compound & system & method & remark & fraction of the 2DEG in layer 3 from the bottom at sheet density n$_{s}$ = 1×10¹³ cm⁻² & fraction of the 2DEG in layer 4 from the bottom at sheet density n$_{s}$ = 1×10¹³ cm⁻² & fraction of the 2DEG in layer 1 from the bottom at sheet density n$_{s}$ = 3×10¹³ cm⁻² & fraction of the 2DEG in layer 2 from the bottom at sheet density n$_{s}$ = 3×10¹³ cm⁻² & fraction of the 2DEG in layer 3 from the bottom at sheet density n$_{s}$ = 3×10¹³ cm⁻² & fraction of the 2DEG in layer 4 from the bottom at sheet density n$_{s}$ = 3×10¹³ cm⁻² \\
\hline
few-layer MoS$_{2}$ (N = 4, stacking order AbA BcB AbA BcB) & notation starts at the bottom, capitals mark anions, charge added by symmetric dual gating, carriers thermalized at 300 K, structure kept fixed & r²SCAN+rVV10 & not checked against measurements & 0.29 & 0.22 & 0.41 & 0.08 & 0.18 & 0.33 \\